Calculations on a (110) slab of tetragonal Ga2 In3 Te5 (I4/mmm) (d_slab = 12.1 Å) with DFT (r2SCAN) (remark: doubtful: the k-mesh, or the interpolation on it, may be too coarse) yield a mean density of states in a window of roughly ±0.2 eV centred on EF of 0.370 states/eV per atom.
Calculations on tetragonal Ni1 Pd3 (I4/mmm) with MS1 yield a mean density of states in a window of roughly ±0.2 eV centred on EF of 1.071 states/eV per atom, an average band velocity magnitude at EF of 3.037 10⁵ m/s, a spin polarization P close to the Fermi level of -58.89 % and a highest spin magnetic moment among all atomic sites of 1.152 Bohr magnetons.
With DFT (LDA), we obtain for a film with its surfaces parallel to the (001) planes of Mn2 Zn5 (t_film ≈ 10 Å, surface ∥ parent {11-23}_hex) (remark: not the ground state) a mean density of states in a window of roughly ±0.2 eV centred on EF of 0.625 states/eV per atom, a spin polarization P close to the Fermi level of -32.68 % and a highest spin magnetic moment among all atomic sites of 3.746 Bohr magnetons.
With DFT (r2SCAN), we obtain for a (10-10) slab of hexagonal Al1 Ir1 Lu1 (P-62m) (d_slab = 12.0 Å) a mean density of states in a window of roughly ±0.2 eV centred on EF of 0.684 states/eV per atom.